With DFT (PBE), we obtain for SnFe2Sc2 (P4/mbm) a length of lattice vector a of 7.028 Å and a lattice parameter c of 3.631 Å.
With DFT (PBEsol), we obtain for In2Ga3AlN6 (Cm) (-1.5% biaxial strain in the (100) plane) a length of lattice vector a of 17.24 Å, a b-axis length of 3.227 Å, a lattice parameter c of 5.587 Å, a density ρ of 6.207 g/cc, a ⟨d_NN⟩ of 1.942 Å and a minimum first-shell distance around In of 2.075 Å.
Calculations on ordered In0.25Ga0.75Te (P3m1) (biaxial ε_∥ = +2%, (0001) plane) with PBE+D3(BJ) yield a length of lattice vector a of 4.216 Å, a lattice parameter c of 16.50 Å, a density ρ of 5.456 g/cc, a ⟨d_NN⟩ of 2.641 Å, a minimum first-shell distance around Te of 2.718 Å and a maximum first-shell bond length around tellurium of 2.828 Å.
Calculations on MoW2HfSi4 (Pmmm) (at 10 gigapascals) with DFT (PBEsol) yield a length of lattice vector a of 3.277 Å, a b-axis length of 4.483 Å, a lattice parameter c of 7.720 Å, a density ρ of 11.05 g/cc, a ⟨d_NN⟩ of 2.511 Å and a mean distance d_avg of the 12 nearest atoms from the W site of 2.756 Å.